When Nb4TiHfS18 (Pm) is calculated with vdW-DF-cx, the magnetic moment is 0.00 Bohr magnetons per atom. We ran r2SCAN+rVV10 on Li11NaP4 (Pm-3m) and found that its magnetic moment is 0.00 Bohr magnetons per atom.